formula  symmetry  system  functional  remark  result
Ag2CdSnSTe3  Cm  -2% uniaxial strain along [010]  GW (G0W0 from r2SCAN)  -  calculated smallest direct gap 0.545 eV
SnCuF6  P-1  -4.5% strain along [010], no Poisson relaxation  CHGNet 0.3.0 (machine-learned potential)  -  energy relative to the unstrained cell 3.286 meV/atom; uniaxial stress, positive in tension -1.695 GPa
Ag2BaSiSe3S  Cm  -  r2SCAN  -  mean electron effective mass 0.20 electron masses
ZrHf3N  Pm-3m  -  r2SCAN  without LO-TO splitting  highest zone-center phonon frequency 470 cm⁻¹